Simulation summary

zirconium molybdenum sulfide (ZrMoS₄) (P-6m2, #187)
functional: GFN1-xTB (tight binding)
remark: doubtful: it relaxed to a cell whose proportions differ from the given one's by over 8%
min. optical phonon freq. at Γ (imag. as negative): 25.09 1/cm

zirconium vanadium sulfide (ZrVS₄) (P-6m2, #187), +0.5% biaxial strain in the (0001) plane
functional: HSE03
largest local magnetic moment (spin contribution): 1.200 μB

Al2PAs (R3m)
functional: PBE+D4
hole effective mass (harmonic mean over directions): 0.290 mₑ
shear modulus (VRH average): 44.97 GPa
Young's modulus (Voigt–Reuss–Hill average): 113.6 GPa
elastic stiffness constant C11: 148.9 GPa
elastic stiffness constant C12: 50.28 GPa

ordered Sc₀.₂₅Al₀.₇₅N (Pm-3m, #221), at 4 GPa
functional: PBE0
calculated band gap: 4.14 eV

thallium telluride (Tl₂Te₅) (I4/m, #87), +1.6% biaxial strain in the (110) plane, other dimensions held
functional: PBEsol
E_strain: 2.270 meV atom⁻¹
average in-plane stress (tensile positive): 0.735 GPa

ordered Sn₀.₅Ge₀.₅HfO₄ (Cmm2, #35), at 2 GPa
functional: PBE
conduction-band effective mass: 0.41 mₑ

molybdenum cobalt boride (MoCo₂B₄) (Immm, #71), -1.5% biaxial strain in the (010) plane
functional: r2SCAN
N(E) within ~0.2 eV of E_F: 0.244 states/eV per atom

intermetallic RuCoAl₂ (Fm-3m, #225)
functional: PBEsol
N(E) within ~0.2 eV of E_F: 0.515 states/eV per atom
average band velocity magnitude at E_F: 4.673 10⁵ m/s
shear modulus (VRH average): 120.0 GPa
Young's modulus (Voigt–Reuss–Hill average): 301.4 GPa
elastic stiffness constant C11: 344.3 GPa
elastic stiffness constant C12: 136.6 GPa

intermetallic PbSn (I-4m2, #119)
functional: PBEsol
N(E) within ~0.2 eV of E_F: 0.529 states/eV per atom
average band velocity magnitude at E_F: 12.50 10⁵ m/s

ordered Sc₀.₅In₀.₅N (R-3m, #166), +3% uniaxial strain along [0001], other dimensions held
functional: PET-MAD-S 1.6 (machine-learned potential)
E_strain: 12.50 meV atom⁻¹
applied uniaxial stress (σ > 0 for tension): 11.10 GPa

titanium chromium carbide (Ti₄CrC₅) (R-3m, #166), -1% biaxial strain in the (0001) plane
functional: PBE
lattice strain perpendicular to the (0001) planes: 0.588 %

SnGeSe2, sheet, +3.2% uniaxial strain in its plane, at right angles to a shortest lattice vector, other dimensions held
functional: PBE
E_strain: 2.167 meV atom⁻¹
uniaxial membrane stress (negative in compression): 0.491 N/m